Calculated properties

| Crystal | Case | Functional | Remark | Quadrupole coupling C_Q of ¹¹⁵In [MHz] | Field-gradient asymmetry η |
|---|---|---|---|---|---|
| a-InGaZnO4 (low density, 5.53 g/cc) | In atom (bonded to 5 O; to 6 O without the defect; 2.51 Å from the defect) at an O vacancy holding one H (charge +1; as H on metal; the missing O was bonded to 4 In; nearest metals In at 2.2 Å, In at 2.3 Å, In at 2.5 Å, In at 2.5 Å and Ga at 3.5 Å) | r2SCAN | such values missed their lab check, which had only other elements; a learned potential made the glass | 245 | 0.81 |